Simulation summary

We ran r2SCAN on Rh2ZnB2 [#139] and found that its imaginary part of the interband dielectric function at 0.5 eV is 28, its imaginary part of the interband dielectric function at 0.75 eV is 24, its imaginary part of the interband dielectric function at 1 eV is 23, its imaginary part of the interband dielectric function at 1.25 eV is 14, its imaginary part of the interband dielectric function at 1.5 eV is 12 and its imaginary part of the interband dielectric function at 2 eV is 13.
When BaGaSbF [P4/nmm] is calculated with r2SCAN+rVV10, the Sb 5s electron count per atom (filled states) is 1.6, the barycentre of the filled part of the Sb 5s band referenced to the Fermi energy is -9.79 eV, the Sb 5p electron count per atom (filled states) is 3.7, the barycentre of the filled part of the Sb 5p band referenced to the Fermi energy is -3.38 eV, the F 2p electron count per atom (filled states) is 5.7 and the barycentre of the filled part of the F 2p band referenced to the Fermi energy is -6.64 eV.
When Cu7Ge [Fm-3m] is calculated with r2SCAN, the first-neighbor distance r(Cu–Cu) is 2.56 Å and the nearest-neighbour Cu–Ge distance is 2.56 Å.
We ran r2SCAN on Co5B2P [I4/mcm] and found that its average partial charge on cobalt by Bader partitioning is 0.27 e, its average partial charge on boron by Bader partitioning is -0.36 e and its average partial charge on phosphorus by Bader partitioning is -0.61 e.
When ScZn2Ga [#63] is calculated with r2SCAN, the wavelength of the dip in R(λ) is 460 nm and the reflectance at the local minimum of the reflection spectrum is 48 %.
We ran r2SCAN+rVV10 on CsN2H5S2O6 [#19] and found that its electron effective mass is 0.54 m_e.
We ran r2SCAN+U on BaCu2(PO4)2 [#2] and found that its net magnetization is 0.00 μB/atom.
When K4Y3NpSe8 [#166] is calculated with r2SCAN+rVV10, the electron effective mass is 0.60 m_e.
We ran r2SCAN on Zr2NiPt [P21/m] and found that its imaginary part of the interband dielectric function at 0.5 eV is 67, its imaginary part of the interband dielectric function at 0.75 eV is 57, its imaginary part of the interband dielectric function at 1 eV is 41, its imaginary part of the interband dielectric function at 1.25 eV is 34, its imaginary part of the interband dielectric function at 1.5 eV is 25 and its imaginary part of the interband dielectric function at 2 eV is 19.
We ran GW (G0W0 from r2SCAN) on SnGeO4 [I41md] and found that its calculated E_gap is 3.58 eV.
When MgPdPt4 [P21/m] is calculated with r2SCAN, the imaginary part of the interband dielectric function at 3 eV is 12 and the imaginary part of the interband dielectric function at 5 eV is 5.0.
We ran r2SCAN on BaZn2Ga [#166] and found that its Ba 5p electron count per atom (filled states) is 6.0, its barycentre of the filled part of the Ba 5p band referenced to the Fermi energy is -14.08 eV, its Zn 3d electron count per atom (filled states) is 10, its barycentre of the filled part of the Zn 3d band referenced to the Fermi energy is -7.68 eV, its Ga 4s electron count per atom (filled states) is 1.6 and its barycentre of the filled part of the Ga 4s band referenced to the Fermi energy is -6.68 eV.
When Ta3Nb2W3 [#71] is calculated with r2SCAN, the second-order elastic constant C11 is 330 GPa, the second-order elastic constant C12 is 199 GPa, the second-order elastic constant C13 is 193 GPa, the second-order elastic constant C22 is 311 GPa, the second-order elastic constant C23 is 166 GPa and the second-order elastic constant C33 is 332 GPa.
When Ca2AgAu7 [P-4m2] is calculated with r2SCAN, the imaginary part of the interband dielectric function at 3 eV is 9.1 and the imaginary part of the interband dielectric function at 5 eV is 5.3.
When La5C2Cl9 [#2] is calculated with r2SCAN, the ⟨V_Bader⟩(La) is 21.6 Å^3, the ⟨V_Bader⟩(C) is 14.8 Å^3 and the ⟨V_Bader⟩(Cl) is 28.9 Å^3.
We ran r2SCAN on La2Ni4AlSi [P-3m1] and found that its nearest-neighbour Ni–Si distance is 2.40 Å, its nearest-neighbour Ni–Al distance is 2.41 Å and its nearest-neighbour La–Ni distance is 2.87 Å.